Simulation summary

* AlGaN2 [P3m1], 4 + 4 superlattice: PBEsol mean atomic volume 10.9 Å^3/atom
* Ti4CN [No. 119]: PBEsol mean atomic volume 12.7 Å^3/atom